According to RPBE, the (11-20) surface plane of Li2AuAlAs2 [R3m] (6.4 Å thick layer) (remark: doubtful: it includes the strain energy of another functional's geometry) has a surface energy σ of 0.29 J/m2. According to MACE-MPA-0 (machine-learned potential), the (11-20) surface plane of ordered AlP0.5As0.5 [P3m1] (11.9 Å thick layer) has a surface energy σ of 0.64 J/m2. According to PBEsol, the (001) surface plane of HfSnO4 [P21/c] (8.0 Å thick layer) has a surface energy σ of 1.52 J/m2. In the lab, Au (fcc, Fm-3m) shows a mean surface energy of 1.4 J/m². At the EAM (force field) level, the (111) surface plane of gold (12.0 Å thick layer) shows a surface energy σ of 0.79 J/m2. At the PBEsol level, the (110) surface plane of ScTaRu2 [Fm-3m] (8.9 Å thick layer) shows a surface energy σ of 2.56 J/m2. At the r2SCAN level, the (11-20) surface plane of RbLuOS [R3m] (7.4 Å thick layer) (remark: doubtful: it includes the strain energy of another functional's geometry) shows a surface energy σ of 0.35 J/m2. At the PET-MAD-S 1.6 (machine-learned potential) level, the (10-10) surface of cinnabar-type HgSe [P3121] (6.1 Å film) shows a surface energy σ of 0.35 J/m2. At the PW91 level, the (11-20) surface of O3-NaCoO2 [R-3m] (4.4 Å film) (remark: doubtful: it includes the strain energy of another functional's geometry) shows a surface energy σ of 1.53 J/m2. At the rigid-ion Morse (force field) level, the (100) surface plane of zinc metastannate [C2/m] (6.3 Å thick layer) shows a surface energy σ of 1.00 J/m2. At the PBE+D3(BJ) level, the (11-20) surface plane of ordered AlP0.75As0.25 [R3m] (9.8 Å thick layer) (remark: doubtful: it includes the strain energy of another functional's geometry) shows a surface energy σ of 1.08 J/m2. At the MACE-MPA-0 (machine-learned potential) level, the (11-20) surface plane of CrFeSeTe [P3m1] (5.8 Å thick layer) shows a surface energy σ of -0.04 J/m2. When In (I4/mmm) is measured, the mean surface energy is 0.63 J/m² (generally measured just below the melting point). At the PBE level, the (311) surface plane of indium [Fm-3m] (9.7 Å thick layer) (remark: doubtful: it includes the strain energy of another functional's geometry) shows a surface energy σ of 0.28 J/m2.